crystal & symmetry & case & method & remark & result & measured \\
\hline
BN & I-4m2 & C substituting for N, under -2% of biaxial strain in the (001) plane, 1 in 16 & PBE+D3 & doubtful & M$_{tot}$ per cell 0.153 μ_B; largest atomic spin magnetic moment 0.044 μ_B & - \\
B27 iron monoboride & - & (001) slab, d$_{slab}$ = 4.0 Å & PBE & - & vacuum work function 4.8 eV & FeB (Pnma): work function 3.6 eV \\
chalcopyrite CGSe & - & (110) slab, d$_{slab}$ = 8.1 Å & PBE & - & average nearest-neighbour interatomic distance 2.394 Å; z$_{max}$ − z$_{min}$ of the slab's atomic positions 6.742 Å; min. internuclear distance 2.343 Å & - \\
HfSnO$_{4}$ & P2$_{1}$2$_{1}$2 & - & PBEsol & - & enthalpy of formation -2.7 eV per atom & - \\
B1 zinc monoxide & - & (001) slab, d$_{slab}$ = 12.8 Å & MACE-MPA-0 (machine-learned potential) & - & surface energy σ 0.7 J/m² & - \\
Ba$_{2}$SrCaSn$_{4}$O$_{12}$ & I4/mmm & - & PBEsol & doubtful: it includes the strain energy of another functional's geometry & enthalpy of formation -2.3 eV per atom & - \\
HfSn$_{2}$S$_{6}$ & R$\bar{3}$ & - & r2SCAN+rVV10 & - & theoretical minimum direct band gap 1.260 eV & - \\
ZrPtS$_{2}$Se$_{2}$ & Pm & freestanding sheet, 1-layer-thick film & r2SCAN+D3(BJ) & - & average nearest-neighbour interatomic distance 2.468 Å; vertical distance between the top and bottom atoms 3.206 Å; cell parameter a 3.660 Å; b-axis length 6.066 Å & - \\